[r2SCAN] potassium methanoate (Cmcm): average volume per atom = 13.7 Å³ per atom
[r2SCAN] NaTcMnAs2 (I-4m2): average volume per atom = 19.4 Å³ per atom
[r2SCAN+rVV10] Y8Ge3AsTe4 (R-3m): average volume per atom = 27.2 Å³ per atom
[r2SCAN] CoPt9In2 (P4/mmm): average volume per atom = 15.6 Å³ per atom
[r2SCAN+rVV10] BaSrMgAsP (Cmc21): average volume per atom = 29.3 Å³ per atom
[r2SCAN] La4CuSi3 (Pmm2): average volume per atom = 26.0 Å³ per atom
[r2SCAN] ordered K1.5Na0.5PtO3 (C2/m): average volume per atom = 13.2 Å³ per atom
[r2SCAN] PtAuSb4 (P21/c): average volume per atom = 24.2 Å³ per atom
[r2SCAN] MgAlB4 (Pbam): average volume per atom = 9.3 Å³ per atom
[r2SCAN+U] NiPu2O8 (C2/m): average volume per atom = 12.4 Å³ per atom
[r2SCAN+U] RbNa2MoF6 (Pnnm): average volume per atom = 15.7 Å³ per atom
[r2SCAN+rVV10] Cs2Pt3Po4 (Fmmm): average volume per atom = 34.8 Å³ per atom
[r2SCAN+rVV10] KAgHgBr5 (C2/c): average volume per atom = 32.3 Å³ per atom
[r2SCAN] LaYRh4 (F-43m): average volume per atom = 18.2 Å³ per atom
[r2SCAN+rVV10] C10H18N2NiO8 (P21/c): average volume per atom = 8.9 Å³ per atom
[r2SCAN] Sc2Mn12GaGe11 (P-6m2): average volume per atom = 14.2 Å³ per atom
[r2SCAN] Am4O4S3 (Amm2): average volume per atom = 18.2 Å³ per atom
[r2SCAN+rVV10] TaVW2S8 (Pmm2): average volume per atom = 18.3 Å³ per atom
[r2SCAN] TiCu4ZnAl2 (I41/amd): average volume per atom = 13.1 Å³ per atom
[r2SCAN+rVV10] C14H12BrNO2 (Pc): average volume per atom = 9.8 Å³ per atom
[r2SCAN] Sr3In2Sn4 (C2/m): average volume per atom = 32.9 Å³ per atom
[r2SCAN] BaSrGa (C2/m): average volume per atom = 40.4 Å³ per atom
[r2SCAN] La2RuPt3Al4 (P-4m2): average volume per atom = 19.3 Å³ per atom
[r2SCAN] La2CoAl8 (P4/mmm): average volume per atom = 19.7 Å³ per atom